Holes in BaSr2O3 (P-3m1) was studied in r2SCAN + spin-orbit coupling, where its Seebeck coefficient at 300 K (doping 1e+18 per cm³) equals 743 μV/K, its Seebeck coefficient at 300 K (doping 1e+19 per cm³) equals 545 μV/K, its Seebeck coefficient at 300 K (doping 1e+20 per cm³) equals 352 μV/K and its Seebeck coefficient at 300 K (doping 1e+21 per cm³) equals 189 μV/K.
Within HSE06 + spin-orbit coupling, electrons in Ca3Ga4O9 (Cmm2) is found to have a Seebeck coefficient at 300 K (doping 1e+18 per cm³) of -370 μV/K, a Seebeck coefficient at 300 K (doping 1e+19 per cm³) of -182 μV/K and a Seebeck coefficient at 300 K (doping 1e+20 per cm³) of -54 μV/K.
Holes in the valence band of Ba<sub>2</sub>MgC<sub>6</sub>O<sub>6</sub>N<sub>6</sub> (No. 148) was studied in HSE06 + spin-orbit coupling (remark: The holes are so heavy that they may hop rather than move in bands, which the calculation assumes), where its Seebeck coefficient at 300 K (doping 1e+18 per cm³) equals 779 μV/K, its Seebeck coefficient at 300 K (doping 1e+19 per cm³) equals 580 μV/K, its Seebeck coefficient at 300 K (doping 1e+20 per cm³) equals 382 μV/K and its Seebeck coefficient at 300 K (doping 1e+21 per cm³) equals 182 μV/K.
Within r2SCAN + spin-orbit coupling, holes in the valence band of GaSiS<sub>3</sub> (No. 162) is found to have a Seebeck coefficient at 300 K (doping 1e+18 per cm³) of 681 μV/K, a Seebeck coefficient at 300 K (doping 1e+19 per cm³) of 482 μV/K, a Seebeck coefficient at 300 K (doping 1e+20 per cm³) of 284 μV/K and a Seebeck coefficient at 300 K (doping 1e+21 per cm³) of 89 μV/K.
Within r2SCAN + spin-orbit coupling, n-type conduction in Zr<sub>3</sub>TiS<sub>8</sub> (No. 166) (remark: The undoped crystal's own electrons and holes change the coefficient by 10 μV/K or more up to 10¹⁸ per cm³ at 600 K and up to 10¹⁹ at 900 K, and the second set's often at heavier doping and lower temperature too. Those values hang on the gap, and on giving electrons and holes the same relaxation time. r2SCAN usually makes a gap too narrow. HSE06 gives these bands a gap of 1.28 eV) is found to have a Seebeck coefficient at 300 K (doping 1e+18 per cm³) of -481 μV/K, a Seebeck coefficient at 300 K (doping 1e+19 per cm³) of -291 μV/K, a Seebeck coefficient at 300 K (doping 1e+20 per cm³) of -155 μV/K and a Seebeck coefficient at 300 K (doping 1e+21 per cm³) of -65 μV/K.
Holes in the valence band of sodium octahydrotriborate (No. 31) was studied in r2SCAN + spin-orbit coupling, where its Seebeck coefficient at 300 K (doping 1e+18 per cm³) equals 698 μV/K, its Seebeck coefficient at 300 K (doping 1e+19 per cm³) equals 500 μV/K, its Seebeck coefficient at 300 K (doping 1e+20 per cm³) equals 302 μV/K and its Seebeck coefficient at 300 K (doping 1e+21 per cm³) equals 114 μV/K.
Holes in AlF3 (Pm-3m) was studied in r2SCAN + spin-orbit coupling, where its Seebeck coefficient at 300 K (doping 1e+18 per cm³) equals 800 μV/K, its Seebeck coefficient at 300 K (doping 1e+19 per cm³) equals 602 μV/K, its Seebeck coefficient at 300 K (doping 1e+20 per cm³) equals 404 μV/K and its Seebeck coefficient at 300 K (doping 1e+21 per cm³) equals 207 μV/K.
Within r2SCAN + spin-orbit coupling, holes in the valence band of erbium phosphide (No. 225) (remark: The undoped crystal's own electrons and holes change the coefficient by 10 μV/K or more up to 10²⁰ per cm³ at 300 K, up to 10²¹ at 600 K and up to 10²¹ at 900 K, and the second set's often at heavier doping and lower temperature too. Those values, of which some even have their sign reversed, hang on the overlap, and on giving electrons and holes the same relaxation time. r2SCAN can close a real gap. In the DFT code and without spin-orbit coupling, HSE06 gives these bands no gap) is found to have a Seebeck coefficient at 300 K (doping 1e+18 per cm³) of -5 μV/K, a Seebeck coefficient at 300 K (doping 1e+19 per cm³) of -5 μV/K, a Seebeck coefficient at 300 K (doping 1e+20 per cm³) of -3 μV/K and a Seebeck coefficient at 300 K (doping 1e+21 per cm³) of 9 μV/K.
Holes in the valence band of BaSr<sub>2</sub>Bi<sub>2</sub> (No. 164) was studied in r2SCAN + spin-orbit coupling (remark: The undoped crystal's own electrons and holes change the coefficient by 10 μV/K or more up to 10¹⁸ per cm³ at 900 K, and the second set's often at heavier doping and lower temperature too. Those values hang on the gap, and on giving electrons and holes the same relaxation time. r2SCAN usually makes a gap too narrow. HSE06 gives these bands a gap of 1.01 eV), where its Seebeck coefficient at 300 K (doping 1e+18 per cm³) equals 476 μV/K, its Seebeck coefficient at 300 K (doping 1e+19 per cm³) equals 285 μV/K, its Seebeck coefficient at 300 K (doping 1e+20 per cm³) equals 128 μV/K and its Seebeck coefficient at 300 K (doping 1e+21 per cm³) equals 67 μV/K.
Within r2SCAN + spin-orbit coupling, n-type conduction in SZO (No. 74) is found to have a Seebeck coefficient at 300 K (doping 1e+18 per cm³) of -474 μV/K, a Seebeck coefficient at 300 K (doping 1e+19 per cm³) of -280 μV/K, a Seebeck coefficient at 300 K (doping 1e+20 per cm³) of -113 μV/K and a Seebeck coefficient at 300 K (doping 1e+21 per cm³) of -52 μV/K.
Within r2SCAN + spin-orbit coupling, n-type conduction in ScAsS<sub>3</sub> (No. 62) (remark: The undoped crystal's own electrons and holes change the coefficient by 10 μV/K or more up to 10¹⁸ per cm³ at 900 K, and the second set's often at heavier doping and lower temperature too. Those values hang on the gap, and on giving electrons and holes the same relaxation time. r2SCAN usually makes a gap too narrow. HSE06 gives these bands a gap of 1.58 eV) is found to have a Seebeck coefficient at 300 K (doping 1e+18 per cm³) of -600 μV/K, a Seebeck coefficient at 300 K (doping 1e+19 per cm³) of -402 μV/K, a Seebeck coefficient at 300 K (doping 1e+20 per cm³) of -208 μV/K and a Seebeck coefficient at 300 K (doping 1e+21 per cm³) of -17 μV/K.
Holes in the valence band of AgBiSCl<sub>2</sub> (No. 63) was studied in r2SCAN + spin-orbit coupling (remark: The undoped crystal's own electrons and holes change the coefficient by 10 μV/K or more up to 10¹⁹ per cm³ at 900 K, and the second set's often at heavier doping and lower temperature too. Those values hang on the gap, and on giving electrons and holes the same relaxation time. r2SCAN usually makes a gap too narrow. HSE06 gives these bands a gap of 1.55 eV), where its Seebeck coefficient at 300 K (doping 1e+18 per cm³) equals 562 μV/K, its Seebeck coefficient at 300 K (doping 1e+19 per cm³) equals 368 μV/K, its Seebeck coefficient at 300 K (doping 1e+20 per cm³) equals 201 μV/K and its Seebeck coefficient at 300 K (doping 1e+21 per cm³) equals 91 μV/K.
Within r2SCAN + spin-orbit coupling, n-type conduction in BaIn<sub>2</sub>Te<sub>4</sub> (No. 66) is found to have a Seebeck coefficient at 300 K (doping 1e+18 per cm³) of -333 μV/K, a Seebeck coefficient at 300 K (doping 1e+19 per cm³) of -152 μV/K and a Seebeck coefficient at 300 K (doping 1e+20 per cm³) of -50 μV/K.
Within r2SCAN + spin-orbit coupling, holes in the valence band of SrCuTeF (No. 129) is found to have a Seebeck coefficient at 300 K (doping 1e+18 per cm³) of 498 μV/K, a Seebeck coefficient at 300 K (doping 1e+19 per cm³) of 301 μV/K, a Seebeck coefficient at 300 K (doping 1e+20 per cm³) of 118 μV/K and a Seebeck coefficient at 300 K (doping 1e+21 per cm³) of 49 μV/K.
N-type conduction in CaMg<sub>2</sub>F<sub>6</sub> (No. 12) was studied in HSE06 + spin-orbit coupling, where its Seebeck coefficient at 300 K (doping 1e+18 per cm³) equals -424 μV/K, its Seebeck coefficient at 300 K (doping 1e+19 per cm³) equals -231 μV/K and its Seebeck coefficient at 300 K (doping 1e+20 per cm³) equals -78 μV/K.
Within r2SCAN + spin-orbit coupling, holes in the valence band of RhTeCl (No. 12) (remark: The undoped crystal's own electrons and holes change the coefficient by 10 μV/K or more up to 10¹⁸ per cm³ at 600 K and up to 10¹⁹ at 900 K, and the second set's often at heavier doping and lower temperature too. Those values, of which some even have their sign reversed, hang on the gap, and on giving electrons and holes the same relaxation time. r2SCAN usually makes a gap too narrow. HSE06 gives these bands a gap of 1.63 eV) is found to have a Seebeck coefficient at 300 K (doping 1e+18 per cm³) of 623 μV/K, a Seebeck coefficient at 300 K (doping 1e+19 per cm³) of 426 μV/K, a Seebeck coefficient at 300 K (doping 1e+20 per cm³) of 235 μV/K and a Seebeck coefficient at 300 K (doping 1e+21 per cm³) of 88 μV/K.